First-principles data

[CHGNet 0.3.0 (machine-learned potential)] ordered MoSe1.5S0.5, isolated sheet: average in-plane Young's modulus of the sheet = 84.34 N/m
[DFT-PBE] ordered In0.5Ga0.5O, isolated sheet: average in-plane Young's modulus of the sheet = 90.32 N/m
[PET-MAD-S 1.6 (machine-learned potential)] F2 I2 Sn1 Sr1, isolated sheet: average in-plane Young's modulus of the sheet = 47.62 N/m
[PBE+D3(BJ)] ordered GaSe0.5S0.5, isolated sheet: average in-plane Young's modulus of the sheet = 74.15 N/m
[DFT-PBEsol] Se2 V1, isolated sheet: average in-plane Young's modulus of the sheet = 82.09 N/m, maximum atom-resolved spin moment = 0.913 μB
[PBE+D3(BJ)] Cd1 I2, isolated sheet: average in-plane Young's modulus of the sheet = 24.25 N/m
[DFT (LDA)] P, sheet: average in-plane Young's modulus of the sheet = 84.38 N/m
[MACE-MPA-0 (machine-learned potential)] Bi1 F1 In1 P1, isolated sheet: average in-plane Young's modulus of the sheet = 36.69 N/m
[PET-MAD-S 1.6 (machine-learned potential)] Hf1 S2, isolated sheet: average in-plane Young's modulus of the sheet = 72.07 N/m
[PET-MAD-S 1.6 (machine-learned potential)] SnS, sheet (remark: doubtful: it relaxed to a cell whose proportions differ from the given one's by over 8%): average in-plane Young's modulus of the sheet = 21.83 N/m
[WC] GeSe2, sheet: average in-plane Young's modulus of the sheet = 47.88 N/m
[MACE-MPA-0+D3(BJ) (machine-learned potential)] Bi2 Te3, isolated sheet: average in-plane Young's modulus of the sheet = 46.51 N/m
[PET-OMat-S+D3(BJ) (machine-learned potential)] SnSSe, sheet: average in-plane Young's modulus of the sheet = 60.37 N/m
[GFN1-xTB (tight binding)] S2 Ti1, isolated sheet: average in-plane Young's modulus of the sheet = 50.84 N/m
[LAK] Mo1 Se2, isolated sheet: average in-plane Young's modulus of the sheet = 103.0 N/m
[DFT (LDA)] Br1 Li1 O4, isolated sheet: average in-plane Young's modulus of the sheet = 16.98 N/m